DFT results

1. LaNbO4 (I41/a), -0.75% biaxial strain in the (001) plane: DFT (PBE) strain perpendicular to the (001) plane 0.691 %
2. Te (Pm-3m, #221), Pm-3m starting model: r2SCAN+D3(BJ) near-Fermi-level density of states (DOS, window half-width ≈ 0.4 eV) 0.551 states/eV per atom
3. Sc3In2Al3N8 (Cm, #8), Cm chemical order, 67% hetero-pairs: DFT-LDA directionally averaged hole effective mass (harmonic mean) 0.601 m₀
4. CaAl2HfO6 (I-42m, #121): DFT (r2SCAN) directionally averaged hole effective mass (harmonic mean) 1.028 m₀
5. B2 RhAl: DFT (PBE) near-Fermi-level density of states (DOS, window half-width ≈ 0.2 eV) 0.272 states/eV per atom
6. Sn5SbAs6 (Cm, #8): DFT (PBE) calculated density 6.136 g/cc, ⟨dNN⟩ 2.704 angstrom, a-axis lattice constant 7.290 angstrom, unit-cell parameter b 12.06 angstrom, unit-cell edge length c 7.912 angstrom, β (conventional cell) 115.0 deg
7. GeSc2Te4 (Cccm, #66): DFT (PBE) (remark: doubtful: the gap is so narrow that the bands may be inverted) directionally averaged hole effective mass (harmonic mean) 0.279 m₀
8. Ba2ZrPbO6 (Fm-3m): DFT (PBEsol) (remark: doubtful) directionally averaged hole effective mass (harmonic mean) 1.279 m₀
9. WHf2VO8 (Pm), on the lattice of WTi2VO8: DFT (PBEsol) total magnetic moment per atom 0.2 μ_B/atom
10. PbFCl (P6_3/mmc, #194), under uniaxial strain of +1% in the [0001] direction, other dimensions fixed: DFT (PBE) direction-averaged optical dielectric constant 4.505, long-wavelength refractive index n∞ averaged over polarisation directions 2.122, refractive index difference ne − no 0.004 [experiment: unstrained PbFCl (P4/nmm): refractive index 2.15 (single crystal, at 420 nm)]
11. Ge3N4 (I-43d, #220): DFT (PBEsol) static k value 12 [experiment: Ge3N4 (phase not stated): static permittivity 6.5 (film)]
12. cubic perovskite CsMgF3: HSE06@PBE computed smallest direct gap 8.797 eV
13. In2Sb2PAs3 (Pmm2, #25): DFT (PBEsol) cell volume per atom 23 Å³ per atom
14. Mg3S2Se (I-4m2, #119): DFT-LDA B0 55 GPa
15. Zn4S3Te (P3m1, #156): DFT (PBEsol) heat of formation -0.7 eV/atom
16. Sn5S2Se2Te (R-3m, #166): PW91 (remark: doubtful: it includes the strain energy of another functional's geometry) heat of formation -0.5 eV/atom
17. SrMgO2 (Pnma, #62): MACE-MPA-0 (machine-learned potential) θD^el 463.6 K
18. Pb3TiF10 (Pmmm): PET-MAD-S 1.6 (machine-learned potential) wavenumber of the lowest-lying optical phonon at the Brillouin zone centre (negative if imaginary) -277.4 cm^-1
19. Mg2Cd3SeTe4 (Cm), +3% uniaxial strain along [010], other dimensions held: DFT (PBE) computed VBM–CBM gap 1.1 eV
20. Al3AsSb2 (P3m1, #156), +4.5% shear deformation between [0001] and [1-100]: r2SCAN+rVV10 E_strain 5.458 meV/atom, stress in shear 1.452 GPa
21. CdZnF4, nanosheet: DFT (PBE) ionization energy 8.8 eV
22. Zn2FeSi (Fm-3m, #225): SevenNet-l3i5 (machine-learned potential) (remark: not the ground state) cell volume per atom 14 Å³ per atom
23. Co2PdNi3 (P3m1, #156), -1.5% (0001) biaxial strain: DFT (PBEsol) strain perpendicular to the (0001) plane 0.954 %
24. Ru4C (Pm-3m, #221): DFT-LDA (remark: doubtful: it includes the strain energy of another functional's geometry) heat of formation 0.4 eV/atom
25. ScCo6InN2 (P4/mmm): PET-OMat-S (machine-learned potential) cell volume per atom 11 Å³ per atom
26. Ba2CrReO6 (Fm-3m, #225): PBE+U (remark: doubtful) near-Fermi-level density of states (DOS, window half-width ≈ 0.2 eV) 0.313 states/eV per atom, near-EF spin polarization -100 %, maximum atom-resolved spin moment 2.703 μB
27. Rh: PET-MAD-S 1.6 (machine-learned potential) B0 238 GPa [experiment: bulk modulus 270 GPa (fcc, 293 K, adiabatic)]
28. Ca2TiRuO6 (P4/mmm, #123): SevenNet-0 (machine-learned potential) cell volume per atom 12 Å³ per atom
29. InSrN (P42/mmc): DFT (PBE) elastic tensor component C33 71.31 GPa, elastic tensor component C44 24.18 GPa, Voigt-Reuss-Hill Poisson ratio ν_VRH 0.248, polycrystalline longitudinal sound velocity 4.163 km/s, aggregate shear-wave velocity VS 2.410 km/s, θD^el 281.2 K
30. β-MgCl2 (P-3m1), +1.5% biaxial strain in the (0001) plane: r2SCAN+D3(BJ) electron effective mass m* 0.38 m₀
31. TeMoSe6 (P4/mmm, #123), at p = 5 GPa: revTPSS near-Fermi-level density of states (DOS, window half-width ≈ 0.2 eV) 0.651 states/eV per atom
32. AlB3N2Sb2 (Pmm2, #25): DFT (r2SCAN) computed VBM–CBM gap 0.0 eV